Computed values

Within r2SCAN, triclinic Cu₂InAlSeS₃ [P1] is found to have a r2SCAN band gap without spin-orbit coupling of 1.03 eV.
Within r2SCAN, rhombohedral CaSc₂Zn₉ [R3̄m] is found to have an interband contribution to ε2 at 0.5 eV of 94, an interband contribution to ε2 at 0.75 eV of 60, an interband contribution to ε2 at 1 eV of 34, an interband contribution to ε2 at 1.25 eV of 24, an interband contribution to ε2 at 1.5 eV of 18 and an interband contribution to ε2 at 2 eV of 8.7.
rhombohedral CsNF₆ [R3̄m] was studied in r2SCAN shifted to the HSE06 gap, where its n⊥c (λ = 589 nm) equals 1.53 and its n (E ∥ c, λ = 589 nm) equals 1.54.
Within r2SCAN, hexagonal LaAuGe [P6̄m2] is found to have a number of electrons in occupied 4s states per Ge atom of 1.4, a mean energy of the filled germanium 4s states measured from the Fermi level of -8.50 eV, a number of electrons in occupied 4p states per Ge atom of 3.2 and a mean energy of the filled germanium 4p states measured from the Fermi level of -2.37 eV.
Mg3Zn2Ga [P4/mmm] was studied in r2SCAN, where its 400–700 nm absorption cross section per volume of a sphere in water in the small-particle limit equals 9.3 μm²/μm³ and its 700–1350 nm absorption cross section per volume of a sphere in water in the small-particle limit equals 0.78 μm²/μm³.
Pd3Au4Zn2 [Immm] was studied in r2SCAN, where its worst-axis ρ0λ equals 13.3 ×10⁻¹⁶ Ω m².
Zr6WGa2 [P-62m] was studied in r2SCAN, where its modulus of rigidity equals 41.1 GPa, its tensile modulus equals 110 GPa, its Poisson coefficient equals 0.34, its crystal density equals 7.69 g/cm³, its bulk modulus equals 110 GPa and its AU equals 2.3.
tetragonal PdCu₃Zn₄ [P4/mmm] was studied in r2SCAN, where its worst-axis ρ0λ equals 8.35 ×10⁻¹⁶ Ω m².